crystal	symmetry	theory	result
tetragonal ordered MgTe$_{0.2}$Se$_{0.8}$	I$\bar{4}$m2	r²SCAN+rVV10	rms displacement at 298 K (Mg, c) 0.127 Å; rms displacement at 298 K (Mg, perpendicular to c) 0.125 Å; rms displacement at 298 K (Te, c) 0.120 Å; rms displacement at 298 K (Te, perpendicular to c) 0.123 Å; rms displacement at 298 K (Se, c) 0.118 Å; rms displacement at 298 K (Se, perpendicular to c) 0.113 Å
Nb2NiSe2S4	C2/m	r²SCAN+rVV10	rms displacement at 298 K (Se, a) 0.104 Å; rms displacement at 298 K (Se, b) 0.082 Å; rms displacement at 298 K (Se, c) 0.096 Å; rms displacement at 298 K (S, a) 0.100 Å; rms displacement at 298 K (S, b) 0.090 Å; rms displacement at 298 K (S, c) 0.091 Å
half-Heusler BiRhZr	-	r2SCAN meta-GGA	static permittivity 24.1
tetragonal LiCa$_2$C$_3$H	P4/mbm	r2SCAN meta-GGA	energy above hull 0.0 meV/atom; cohesive energy 4.80 eV/atom; density 2.38 g/cm³